Computed values

We ran PBEsol on Tl3VSe4 (#217) ((111) biaxial strain, ε = +4.5%) and found that its volume is 29 Å³ per atom. We ran HSE06 on Hf2ZrVN4 (P3m1) and found that its calculated bandgap energy is 0.0 eV. When Ga5Al2PAs6 (#160) is calculated with PET-OMAD-S+D3(BJ) (machine-learned potential), the lowest q = 0 optical phonon frequency ν_opt (minus sign if imaginary) is 32.37 cm^-1. We ran r2SCAN+rVV10 on Y2CuNi (#123) and found that its E_f is -0.3 eV per atom.